{"compound": "zero-bias MIM junction of FE Hf0.5Zr0.5O2(111) (Pca2_1) with Re(0001) on both sides", "system": "d = 6 cation planes, ordered cation sublattice, hcp Re strained to be commensurate with the film, one domain, abrupt junctions, P referred to the cubic fluorite parent phase", "method": "PBEsol on r2SCAN+rVV10 geometries", "remark": "the same calculation in HSE06 missed its lab check", "Schottky barrier for electrons Φ_Bn (P away from the contact) [eV]": 1.40, "n-type SBH (polarization into the interface) [eV]": 1.55, "p-type SBH (polarization away from the interface) [eV]": 2.61, "p-type SBH (polarization into the interface) [eV]": 2.47}
{"compound": "polar tetragonal (P4mm) KNbO3(001) slab between the (001) faces of two short-circuited platinum electrodes", "system": "16 cation planes, lower termination NbO2, upper termination KO, face-centered cubic Pt epitaxially strained to the film, no intermixing, single domain, P away from the lower interface", "method": "r2SCAN+rVV10", "remark": "the same calculation in HSE06 missed its lab check; a band edge is near the Fermi level in r2SCAN+rVV10, so carriers may spill into the film", "Schottky barrier for electrons Φ_Bn (P away from the contact) [eV]": 0.06, "n-type SBH (polarization into the interface) [eV]": 0.05, "p-type SBH (polarization away from the interface) [eV]": 1.92, "p-type SBH (polarization into the interface) [eV]": 1.93}